Simulation summary

* MgIrO₄ (Pnc2): HSE06 calculated energy gap 0.64 eV
* Sr₂ZnIn₂ (C2/m): r2SCAN free-carrier plasma energy without interband screening 3.22 eV, smallest eigenvalue of the unscreened plasma frequency tensor 2.42 eV, lowest volume plasmon energy Ep 10.39 eV, plasmonic FOM (−Re ε/Im ε) at 633 nm 0.35, absorptance averaged over the solar spectrum in the opaque limit 43 %, daylight transmittance of a 10 nm film 31 %